Calculated properties

InIrY$_{2}$ [P4/mmm, #123] by r²SCAN (remark: doubtful) => density of states N(E) averaged over approximately E$_{F}$ ± 0.2 eV 0.417 states/eV per atom
GeLi$_{2}$S$_{4}$Sr [I$\bar{4}$2m, #121], (100)-oriented surface, 6.5 Å thick film by HSE => computed min. direct gap 4.035 eV [experiment: bulk GeLi2S4Sr (tetragonal, I-42m): band gap = 3.75 eV]
(010) Y4AlCl5 surface [C2/m], film 5.6 angstroms in thickness by AM05 => density of states N(E) averaged over approximately E$_{F}$ ± 0.2 eV 0.767 states/eV per atom
Al$_{4}$Cu$_{3}$Ni [P4/mmm, #123] by MS-B86bl => formation energy per atom -0.36 eV per atom
B$_{2}$Ni$_{3}$Pd [Fmm2, #42], neutral $\mathrm{V_{Pd}}$ defect, 36-atom simulation cell by HSE => density of states N(E) averaged over approximately E$_{F}$ ± 0.4 eV 0.372 states/eV per atom
GeS$_{3}$Sc$_{4}$, (100) thin film, thickness of about 8 Å, with substitution of the outermost Sc by In by DFT-LDA => density of states N(E) averaged over approximately E$_{F}$ ± 0.2 eV 0.299 states/eV per atom
Zr2N2Te [P63/mmc], (11-20) surface, 3.7 Å film by r²SCAN+SOC => IP 5.59 eV
Ga$_{2}$Ir$_{2}$LaSr [P$\bar{3}$m1, #164] by OFR2 => computed electronic band gap 0.00 eV
AlAu$_{3}$Y$_{4}$ [Pmm2, #25], $\mathrm{Zn_{Au}}$ defect (site 1 of 3), 1/12 substitution by r²SCAN => density of states N(E) averaged over approximately E$_{F}$ ± 0.4 eV 0.783 states/eV per atom
Ge2PtSe2Te2 [C2/m], sheet, 1 layer by r²SCAN+D3(BJ) => cleaving energy 0.36 J m⁻²
AcSCl [F-43m], (110) surface, 12.3 Å film by GGA-PBEsol => EA 1.81 eV
Fe3Ge2 [R-3m], (10-11) surface, 16.7 Å film by vdW-DF-cx => work function 4.51 eV
ordered WS$_{1.5}$Te$_{0.25}$Se$_{0.25}$ [Pm, #6] by optB88-vdW => volume 19.8 Å³ per atom
Co$_{2}$Hf$_{3}$Ni$_{4}$Si$_{6}$ [C2/m, #12] by r²SCAN => density of states N(E) averaged over approximately E$_{F}$ ± 0.4 eV 0.396 states/eV per atom, near-E$_{F}$ spin polarization -6.76 %, maximum local spin moment 1.014 μ_B
Co$_{2}$FeGa [Fm$\bar{3}$m, #225], $\mathrm{Au_{Fe}}$ defect, 1/8 substitution by r²SCAN => density of states N(E) averaged over approximately E$_{F}$ ± 0.4 eV 0.435 states/eV per atom, near-E$_{F}$ spin polarization -19.68 %, maximum local spin moment 2.925 μ_B
AsGa$_{2}$In$_{4}$P$_{5}$ [Cm, #8], neutral $\mathrm{V_{In}}$ defect (site 1 of 4), 36-atom simulation cell by AK13 (remark: doubtful: the moment doesn't fit the electron count, so bands are partly filled on this k-mesh) => cell spin magnetic moment 2.334 μ_B, maximum local spin moment 0.426 μ_B
CaYIr2Ga [Imm2], (100) surface, 10.1 Å film by GGA-PBEsol => density of states N(E) averaged over approximately E$_{F}$ ± 0.2 eV 0.494 states/eV per atom
CoTh, (001) thin film, thickness of about 8 Å, with substitution of the outermost Co by Ru by GGA-PBEsol => density of states N(E) averaged over approximately E$_{F}$ ± 0.2 eV 0.858 states/eV per atom
Co$_{2}$La$_{2}$Mg [Immm, #71], (010)-oriented surface, 8.6 Å thick film by rMS-RPBEl (remark: doubtful: it includes the strain energy of another functional's geometry) => surface formation energy 0.90 J m⁻²
Au5In2 [C2/c], (001) surface, 3.8 Å film by r²SCAN => density of states N(E) averaged over approximately E$_{F}$ ± 0.2 eV 0.243 states/eV per atom
CuPd$_{3}$Pt$_{2}$ [P4/mmm, #123], (110)-oriented surface, 7.8 Å thick film by HSE => density of states N(E) averaged over approximately E$_{F}$ ± 0.2 eV 0.659 states/eV per atom
ordered HfSe$_{1.5}$Te$_{0.5}$ [P3m1, #156], $\mathrm{As_{Te}}$ defect (site 1 of 2), 1/8 substitution by r²SCAN+D3(BJ) => density of states N(E) averaged over approximately E$_{F}$ ± 0.4 eV 0.128 states/eV per atom
Au4Ag3Al [P4/mmm], (110) surface, 8.4 Å film by GGA-PBEsol => computed electronic band gap 0.00 eV
InMg$_{7}$Sn$_{2}$ [I4/mmm, #139], neutral $\mathrm{V_{Sn}}$ defect, 30-atom simulation cell by HSE => density of states N(E) averaged over approximately E$_{F}$ ± 0.4 eV 0.289 states/eV per atom
MgPt$_{2}$Y [Fm$\bar{3}$m, #225], neutral $\mathrm{Y_{Pt}}$ defect, 32 atoms per supercell, pure elements as reference by PET-MAD-S 1.6 (machine-learned potential) => formation enthalpy 2.12 eV
FeCoAl [P3m1], neutral Fe vacancy (8-fold site), 36-atom cell by r²SCAN => average outward displacement of the defect's nearest neighbors -0.251 Å, maximum change in position of a host atom 0.606 Å
S$_{8}$Sc$_{6}$Zr [Fm$\bar{3}$m, #225], neutral $\mathrm{V_{S}}$ defect (5-fold site), 30 atoms per supercell, pure elements as reference by HSE (remark: doubtful: it includes the strain energy of another functional's geometry) => formation enthalpy 4.07 eV
CoNi$_{4}$Pt$_{4}$ [I4/mmm, #139], $\mathrm{Ag_{Ni}}$ defect, 1/12 substitution by OFR2 (remark: doubtful: it includes the strain energy of another functional's geometry) => substitutional energy 0.74 eV
PbSr$_{2}$ [Pnma, #62], (001)-oriented surface, 5.0 Å thick film by HSE (remark: doubtful: the run may have ended in a false, metastable or unconverged electronic or spin state) => computed electronic band gap 0.25 eV
IrNb$_{5}$Rh$_{4}$ [P4/mmm, #123] by r²SCAN+D3(BJ) => volume 15.5 Å³ per atom
ClCsF$_{2}$ [C2/m, #12] by LC-ωPBE => computed maximum bandgap in the neighbourhood of the Fermi energy 11.72 eV, computed HOMO-LUMO energy gap ΔE$_{HL}$ 11.72 eV
Al$_{2}$Fe [Fddd, #70], neutral $\mathrm{V_{Al}}$ defect, 48-atom simulation cell by GGA-PBEsol (remark: doubtful: the moment doesn't fit the electron count, so bands are partly filled on this k-mesh) => cell spin magnetic moment 2.755 μ_B, maximum local spin moment 0.957 μ_B